Simulation summary

Within RPA, C40 CrSi2 (P6222) (on the r2SCAN structure) is found to have an energy of formation of -0.27 eV/atom. Experimentally, CrSi2 (P6222) has a formation enthalpy of -100.5 kJ/mol (hexagonal, 298 K).
AlB2-type ZrB2 (P6/mmm) was studied in MS2, where its bulk modulus equals 249 GPa. As measured, it has a bulk modulus of 218 GPa.